At the PBEsol level, Ru substituting for Ir (5-fold site) in Ir5Ge7 (I4mm) (1 in 15) shows a density of states N(E) averaged over approximately EF ± 0.4 eV of 0.408 states/eV per atom.

According to optB88-vdW, the (001) surface of Pd2Au2AgCu2 (C2/m) (17.7 Å film) (remark: doubtful: it includes the strain energy of another functional's geometry) has a surface formation energy of 1.46 J/m².